First-principles data

[PBE0-D3(BJ)//ωB97X-D3(BJ)] abstraction reaction ZnCl2 + SiH3 → ZnCl + SiH3Cl in the gas phase (remark: the same calculation in ωB97M-V missed its lab check on activation energies): activation enthalpy at 298 K (from separated reactants, doublet path) = -3.0 kJ/mol
[CCSD(T)//PBE0-D3(BJ)] gas-phase reaction SiMe3Cl + HF → SiMe2FCl + CH4 (remark: not checked against measurements; the barrier from the reactants' complex may be much higher): activation enthalpy at 298 K (one step, from separated reactants) = 146.6 kJ/mol